Computed values

Formula  Method  Remark  Result
atomically adsorbed chlorine on the silicon-terminated (210) face of HfSi (indexed with b < c < a)  RPBE//rev-vdW-DF2  the same calculation in rev-vdW-DF2 missed its lab check  adsorption energy (negative if bound) -3.65 eV; formation energy (against HCl(g) and H2(g)) -1.45 eV
Rh(cyclo[C(CH<sub>2</sub>)CHCHCHCH]) adspecies on the (211) surface of rhodium  RPBE//rev-vdW-DF2  the same calculation in rev-vdW-DF2 missed its lab check  formation energy (against Rh(s), CH4(g) and H2(g)) 6.51 eV